{"formula": "threefold-coordinated Ge atom with one dangling bond and three Ge neighbours, near the interface between Al2O3 and Ge(001)", "case": "0.6 Å into the Ge from interface 2, the lower (001) face of Ge against Al2O3, total charge +1, reaction: Ge-H + H on an anion → bare Ge + H2", "xc": "DFT (r2SCAN)", "remark": "one path at one site in one model; a doubtful saddle; no saddle lies above both ends; the reactants have a lower arrangement; a lower spin state wasn't relaxed; only H's modes are counted; not checked against measurements", "zero-point energy of the transition state minus that of the reactant state, with hydrogen [eV]": -0.128, "ZPE correction to Ea,fwd with D in place of H [eV]": -0.090, "zero-point energy correction to the reverse barrier for hydrogen [eV]": 0.000, "zero-point energy correction to the reverse barrier for deuterium [eV]": 0.000, "ΔE_ZPE (reaction, H) [eV]": -0.128, "ZPE(final state) − ZPE(initial state), D isotope [eV]": -0.090}
{"formula": "wurtzite GaN doped with 16.7% Gd on the cation sites", "case": "(0001)-oriented film at -2% biaxial strain, single Ga40Gd8N48 special quasirandom structure", "xc": "DFT (PBEsol)", "remark": "the same calculation in HSE06 missed its lab check; 4f levels left out", "computed bandgap (counting any defect levels) [eV]": 1.80}
{"formula": "hydroxylated (111) surface of bixbyite-type In2O3, bearing 3.4 bridging OH groups per square nanometre", "case": "reaction O-H* + O-GaMe2* → (O)2GaMe* + CH4 (later ligand exchange; following O-H* + GaMe3 → O-GaMe2* + CH4; the grafted Ga is bonded to one O and one OH of the surface), slab model with a 1.78 nm² lateral cell", "xc": "HSE06-D3(BJ)//r2SCAN+rVV10", "remark": "r2SCAN+rVV10 missed its lab check on barriers; a lower path may exist; may be largely strain", "activation energy Ea [eV]": 1.62, "activation energy of the reverse reaction starting from the adsorbed products [eV]": 0.64}
{"formula": "the reaction CCCHO* → CCCO* + H* on Rh(211)", "xc": "rev-vdW-DF2", "remark": "this method missed its lab check", "forward activation barrier from the adsorbed reactant [eV]": 0.44}
{"formula": "the gas-phase dissociation AlH2(NHtBu)⁺ → AlH(NHtBu) + H⁺", "xc": "ωB97M-V//ωB97X-D3(BJ)", "remark": "not checked against measurements", "fragmentation energy at 0 K [eV]": 8.84}
{"formula": "gas-phase oxidative addition Ru(C2H5)Cp(CO) + CH3OH → RuH(C2H5)(CH3O)Cp(CO)", "xc": "ωB97M-V//ωB97X-D3(BJ)", "remark": "this method missed its lab check on transition metals' reaction enthalpies; a species has a lower, rearranged form", "ΔH_rxn at 298 K [kJ/mol]": 61.9, "Gibbs free energy change for the reaction at 100 °C and 1 bar [kJ/mol]": 127.1, "Gibbs free energy change for the reaction at 200 °C and 1 bar [kJ/mol]": 144.7, "Gibbs free energy change for the reaction at 300 °C and 1 bar [kJ/mol]": 162.2, "Gibbs free energy change for the reaction at 400 °C and 1 bar [kJ/mol]": 179.4}
{"formula": "gas-phase reaction ZrCp2(NMe2)2 → ZrCp2H(NMe2) + MeN=CH2", "xc": "PBE0-D3(BJ)", "imaginary frequency of the transition state (absolute value) [cm^-1]": 142, "breaking C-H bond length in the transition state [angstrom]": 1.914, "breaking Zr-N bond length in the transition state [angstrom]": 2.938, "TS Zr-H bond distance (bond being made) [angstrom]": 1.864}
{"formula": "a 6-atom Sn cluster on bare β-Mo2N(001)", "case": "unreacted with the surface", "xc": "r2SCAN+rVV10", "remark": "this method missed its lab check; the slab's magnetism may be an artefact", "energy of the heaped or upright form less the flat-lying form [eV]": 0.04}